formula & symmetry & method & hole conductivity effective mass (directional harmonic mean) [m₀] & Voigt–Reuss–Hill shear modulus [GPa] & E$_{Hill}$ [GPa] & C$_{11}$ [GPa] & C$_{12}$ [GPa] & C$_{44}$ [GPa] \\
\hline
rock salt RbH & Fm-3m & PBEsol & 0.826 & 9.13 & 22.02 & 28.35 & 4.55 & 7.64 \\